Q: What does r2SCAN, from the Fermi surface give for A15 IrNb3?
A: The mean plasma energy ħω_p is 4.15 eV.

Q: What does r2SCAN, from the Fermi surface give for Zr4CN (space group I41md)?
A: The mean plasma energy ħω_p is 3.32 eV.

Task: estimate the r2SCAN+rVV10, from the Fermi surface result for trigonal Bi2Pb2Te5 (space group No. 164).
Answer: mean plasma energy ħω_p 0.93 eV

Task: estimate the r2SCAN+rVV10, from the Fermi surface result for cubic perovskite BaNbO3 (space group Pm-3m).
Answer: mean plasma energy ħω_p 4.73 eV